Simulation summary

crystal & symmetry & method & V/N [Å³ per atom] \\
\hline
SnSiGeO6 & P1, triclinic & rigid-ion Morse (force field) & 16 \\